[DFT-PBEsol] Lu2SnTe (I-42d): highest zone-center phonon frequency of the computed cell = 166.3 cm⁻¹
[DFT-PBEsol] Be₂ZnCd₂SSe₄ (Cm, monoclinic): CBM effective mass = 0.15 m₀
[DFT-r2SCAN] Mg4FeRh5 (P4/mmm), (101) surface, 9.0 Å film: magnetization M = 0.55 μB/atom
[DFT-PBEsol] ordered Ta₅Ge₂.₅Si₀.₅ (F222, orthorhombic): average DOS within approximately ±0.4 eV of the Fermi level = 0.380 states/eV per atom
[DFT-r2SCAN] Hf₂ZrTiN₄ (R3̄m, rhombohedral), Mo dopant on a Hf site (MoHf), 1 in 8: cell length a = 3.163 Å, length of lattice vector c = 30.85 Å, avg. dopant–NN distance (6 neighbors) = 2.269 Å, lattice volume change on a per-atom basis = -0.848 %
[DFT-PBEsol] Sc2GaAlN4 (P2/m), In substituting for Al, 1 in 4: energy of substitution = 3.39 eV
[DFT-HSE06] (0001) Ti₂V₄W₃ surface (P3̄m1, trigonal), 8.0 Å film: vacuum work function = 4.28 eV
[DFT-PBEsol] MgTaPt2 (P4/mmm) (remark: without LO-TO splitting): highest phonon wavenumber at q = 0 (without LO–TO splitting) = 294 cm⁻¹
[DFT-HSE06] (010) ordered Hg₀.₄Zn₀.₆Te surface (Cm, monoclinic), 8.8 Å film: average nearest-neighbor distance = 2.650 Å, distance between the top and bottom atomic planes of the slab = 7.375 Å, minimum interatomic distance = 2.602 Å
[DFT-PBEsol] (100) Sc₂Co₂Si surface (Immm, orthorhombic), 7.5 Å film: E_surf = 2.01 J/m²
[SCAN+rVV10] (010) MnFe₆Al₅ surface (Cmmm, orthorhombic), 12.0 Å film (remark: doubtful): vacuum work function = 4.75 eV
[PBEsol+DMFT] CrTiCN (P-1), neutral Cr vacancy (next to 4 C and 2 N), 32-atom cell: maximum PM-phase persistent d-shell moment = 2.093 μ_B, max. instantaneous d moment = 2.604 μ_B